Simulation summary

We ran r2SCAN on an ordered alloy with C substituting for 1 of 8 In atoms in InP (indium phosphide) (F-43m) (cell formula In7CP8, SG R3m, charge 0, tensile axis [111], other σij = 0) (remark: the cell distorts with no load, and only one orientation of that was followed) and found that its distance between the In-P neighbours that the load stretches most (at 12.5% tensile strain) is 2.810 Å, its distance between the In-P neighbours that the load stretches most (at 15% tensile strain) is 2.900 Å, its distance between the In-P neighbours that the load stretches most (at 16.7% tensile strain) is 2.972 Å, its distance between the In-P neighbours that the load stretches most (at 17.5% tensile strain) is 3.023 Å and its distance between the In-P neighbours that the load stretches most (at 18.1% tensile strain) is 3.064 Å.